Computed values

PdIn in Pm-3m, (110) surface, 11.5 Å film
functional: SevenNet-l3i5 (machine-learned potential)
surface energy per unit area: 0.52 J m-2

face-centered cubic Th, (110) surface, d_slab = 10.5 Å
functional: DFT (PBEsol)
surface energy per unit area: 1.46 J m-2